Computed values

Crystal; Space group; Theory; Remark; E_f [eV per atom]
monoclinic SrCa3Ge2O8; #6; r²SCAN; -; -2.6
orthorhombic YSBr; #59; HSE; doubtful: it includes the strain energy of another functional's geometry; -2.3